We ran DFT-r2SCAN on TaCr (Pm-3m, #221) and found that its volume per atom is 14.6 A^3/atom. We ran DFT-PBEsol on Ga2NP (R3m, #160) (+1.5% biaxial strain in the (0001) plane) and found that its volume per atom is 15.9 A^3/atom.